At the GGA-PBEsol level, Ga8As7P (space group P3m1) (-1.6% biaxial strain in the (0001) plane) shows a lowest optical phonon at the zone centre (negative if imaginary) of 30.19 cm⁻¹.
At the PET-MAD-S 1.6 (machine-learned potential) level, In3Al3AsSb5 (space group P3m1) shows a lowest optical phonon at the zone centre (negative if imaginary) of 25.65 cm⁻¹.
At the GGA-PBEsol level, a two-dimensional crystal of WAsBr (+1% biaxial strain in its plane) shows a lowest optical phonon at the zone centre (negative if imaginary) of 141.5 cm⁻¹.
At the r2SCAN+D3(BJ) level, LiCuS (space group F-43m) (at 12 GPa) shows a lowest optical phonon at the zone centre (negative if imaginary) of 235.0 cm⁻¹ and a mean electronic relative permittivity of 6.604.
At the SevenNet-l3i5 (machine-learned potential) level, Rb2PbCdCl6 (space group P4/mmm) shows a lowest optical phonon at the zone centre (negative if imaginary) of -27.62 cm⁻¹.
According to MACE-MPA-0 (machine-learned potential), Fe3PtPd (space group P4mm) has a lowest optical phonon at the zone centre (negative if imaginary) of 51.34 cm⁻¹.
At the GGA-PBE level, Zn2HfGeO6 (space group R3) shows a lowest optical phonon at the zone centre (negative if imaginary) of 65.74 cm⁻¹.
At the DFT-LDA level, Ba2IrO4 (space group I4/mmm) (+3% uniaxial strain along [100]) shows a lowest optical phonon at the zone centre (negative if imaginary) of 97.29 cm⁻¹.
According to SevenNet-l3i5 (machine-learned potential), KCuF2 (space group P4/mmm) has a lowest optical phonon at the zone centre (negative if imaginary) of -204.8 cm⁻¹.
At the MACE-MPA-0 (machine-learned potential) level, BaPbO2 (space group R-3m) shows a lowest optical phonon at the zone centre (negative if imaginary) of -136.8 cm⁻¹.
According to PBE+D3(BJ), B4N3P (space group P-6m2) has a lowest optical phonon at the zone centre (negative if imaginary) of -496.0 cm⁻¹.
According to rVV10, CoAl2 (space group P-3m1) has a lowest optical phonon at the zone centre (negative if imaginary) of 168.3 cm⁻¹.
According to PET-OMat-S (machine-learned potential), NiCdGe8 (space group C222) has a lowest optical phonon at the zone centre (negative if imaginary) of 24.31 cm⁻¹.
At the PBE+D3 level, AgCuHgI4 (space group P222) (+2.4% biaxial strain in the (100) plane) shows a lowest optical phonon at the zone centre (negative if imaginary) of -72.06 cm⁻¹.
At the GFN1-xTB (tight binding) level, Ga5AlAs6 (space group R3) shows a lowest optical phonon at the zone centre (negative if imaginary) of 45.91 cm⁻¹.
According to GGA-PBE, NaTlIn2C2 (space group P-6m2) has a lowest optical phonon at the zone centre (negative if imaginary) of 27.37 cm⁻¹.
At the PW91 level, calcium nitride hydride (space group P-3m1) (+3% shear strain between [11-20] and [1-100]) shows a lowest optical phonon at the zone centre (negative if imaginary) of 177.0 cm⁻¹.
According to r2SCAN meta-GGA, GeSi2 (space group P-3m1) (+2% biaxial strain in the (0001) plane, other dimensions held) has a lowest optical phonon at the zone centre (negative if imaginary) of 78.86 cm⁻¹.
At the MACE-MPA-0+D3(BJ) (machine-learned potential) level, CsReSe4 (space group I41/amd) shows a lowest optical phonon at the zone centre (negative if imaginary) of -27.10 cm⁻¹.
At the GFN1-xTB (tight binding) level, CSi3 (space group P3m1) shows a lowest optical phonon at the zone centre (negative if imaginary) of 126.4 cm⁻¹.
According to GGA-PBEsol, nickel disilicide (space group Fm-3m) (at 3 GPa) has a lowest optical phonon at the zone centre (negative if imaginary) of 324.7 cm⁻¹.
At the PET-OMat-S (machine-learned potential) level, ordered Sr0.5Ba0.5Mg2Sb2 (space group P2/m) shows a lowest optical phonon at the zone centre (negative if imaginary) of 62.70 cm⁻¹.
According to GGA-PBEsol, Al5InAs6 (space group P31m) has a lowest optical phonon at the zone centre (negative if imaginary) of 58.93 cm⁻¹, a mean electronic relative permittivity of 10.09 and a long-wavelength refractive index (mean over directions) of 3.176.
At the PET-OMat-S (machine-learned potential) level, t-hafnium oxide (+2% biaxial strain in the (001) plane) shows a lowest optical phonon at the zone centre (negative if imaginary) of -55.34 cm⁻¹.